First-principles data

HfB [Cmcm] was studied in DFT (PBEsol), where its atomic volume equals 13 Å³ per atom.
A 2D form of OSn [Pca21] (2L) was studied in rVV10 (remark: doubtful), where its CBM effective mass equals 0.65 m_0.
Within WC, the (101) AuBaMg surface [P4/nmm] (film thickness 11.9 Å) (remark: doubtful: it includes the strain energy of another functional's geometry) is found to have a surface energy σ of 0.7 J/m².
Aluminum replacing vanadium in L12 Co3V (1 of 8 replaced) was studied in MACE-MPA-0 (machine-learned potential), where its substitution energy E_sub equals -0.3 eV.
C2Hf3Sb [P63/mmc] was studied in r2SCAN meta-GGA, where its DOS near E_F (about ±0.4 eV) equals 0.320 states/eV per atom.
the (001) CoY3 surface [Pnma] (film thickness 6.2 Å) was studied in r2SCAN meta-GGA, where its avg. NN distance r_NN equals 2.540 Å, its slab thickness between the outermost nuclei equals 4.348 Å and its shortest nearest-neighbor distance equals 2.472 Å.
the (100) Ca2O4Pt surface [Pbam] (film thickness 8.6 Å) was studied in HSE06 hybrid DFT, where its computed bandgap energy equals 1.5 eV.
Within DFT (PBEsol), the (100) CoFeNiPt surface [I-4m2] (film thickness 3.7 Å) (remark: doubtful) is found to have a spin polarization around the Fermi energy of -61.47 %.
Within r2SCAN meta-GGA, S7SeZr4 [R3m] is found to have a CBM effective mass of 0.33 m_0.
Within DFT (PBEsol), AuCu2Sn4 [R-3m] is found to have an atomic volume of 21 Å³ per atom.
As2S3Sb4 [C2/m] was studied in SevenNet-l3i5 (machine-learned potential) (remark: doubtful: it relaxed to a cell whose proportions differ from the given one's by over 8%), where its Voigt–Reuss–Hill shear modulus equals 9.21 GPa, its VRH Young's modulus equals 24.02 GPa, its largest normal-mode wavenumber at the simulation cell's Brillouin-zone center equals 233.6 cm⁻¹, its Poisson's ratio (Hill) equals 0.304, its longitudinal wave speed c_L in a polycrystal equals 2.616 km s⁻¹ and its polycrystalline shear wave velocity equals 1.388 km s⁻¹.
Within r2SCAN meta-GGA, Re substituting for Cu in PtCu3 [Pm-3m] (1 in 24) is found to have a cell parameter a of 3.695 Å, a mean distance between the dopant and its 12 nearest neighbours of 2.621 Å and a volumetric strain based on volume per atom of 0.932 %.
the (110) Mo2RhV3 surface [P4/mmm] (film thickness 6.4 Å) was studied in DFT-LDA, where its DOS near E_F (about ±0.2 eV) equals 1.150 states/eV per atom.
Al2PZr6 [P-62m] was studied in AM05 (remark: doubtful: it includes the strain energy of another functional's geometry), where its heat of formation equals -0.6 eV atom⁻¹.
A neutral germanium antisite on the palladium site in GePdTe [P213] (24 atoms/cell) was studied in DFT (PBEsol), where its DOS near E_F (about ±0.4 eV) equals 0.348 states/eV per atom.
A neutral Ti-on-Zr antisite (site 1 of 2) in Zr4TiC5 [R-3m] (30-atom cell) was studied in r2SCAN meta-GGA, where its DOS near E_F (about ±0.4 eV) equals 0.146 states/eV per atom.
Within r2SCAN meta-GGA, C2Ge3 [Imm2] is found to have a heat of formation of 0.5 eV atom⁻¹.
Within PET-OMAD-S (machine-learned potential), AsCdCs [P4/nmm] (remark: without LO-TO splitting) is found to have a highest optical phonon frequency at Γ of 162 cm⁻¹.
Within r²SCAN+D3(BJ), Sb6SeTe8 [C2/m] is found to have a heat of formation of -0.1 eV atom⁻¹.
A neutral nitrogen self-interstitial in AlBGa2N4 [P-42m] (32 atoms/cell) was studied in HSE06 hybrid DFT, where its maximum host-atom displacement equals 0.682 Å.
Within DFT (PBEsol), the (11-20) surface of CsTlTe [P3m1] (12.4 Å film) is found to have an E_vac − E_CBM of 2.7 eV.
Within MACE-MPA-0 (machine-learned potential), InMn3Ti5 [Imm2] is found to have an atomic volume of 15 Å³ per atom.
the (110) Ga5La4Y surface [P4/mmm] (film thickness 7.8 Å) was studied in r2SCAN meta-GGA, where its avg. NN distance r_NN equals 3.165 Å, its slab thickness between the outermost nuclei equals 5.598 Å and its shortest nearest-neighbor distance equals 3.001 Å.
The (110) surface of Co4Ni [I4/m] (3.9 Å film) was studied in r2SCAN meta-GGA, where its magnetic moment equals 1.7 μB per atom.